With rVV10, we obtain for In2ZrCl6 (P-3m1) an enthalpy of formation of -1.6 eV atom⁻¹.
Calculations on ZrWMoN2 (Cc, No. 9) with DFT (PBEsol) yield an enthalpy of formation of -0.8 eV atom⁻¹.